Simulation summary

Compound  Space group  Functional  Remark  E_f [eV/atom]
intermetallic ZrNb4Co  P4/mmm, No. 123  SevenNet-l3i5 (machine-learned potential)  -  0.00
CoIr2Ni3Si6  P4mm  r2SCAN  -  -0.42
tantalum bismuth phosphide (Ta6Bi2P)  P-62m, No. 189  r2SCAN  -  0.05
mercury zinc sulfide (Hg2Zn5S7)  I-4m2, No. 119  HSE06  -  -0.75
vanadium cobalt silicide (VCoSi)  P-62m, No. 189  OFR2  doubtful: it includes the strain energy of another functional's geometry  -0.54
intermetallic HfFeRhIn  F-43m, No. 216  r2SCAN-L  -  -0.41
niobium tungsten titanium telluride (NbWTi2Te8)  Pmm2, No. 25  MS0  doubtful: it includes the strain energy of another functional's geometry  -0.44
W2MoAl7Co  Cm  vdW-DF2  -  -0.18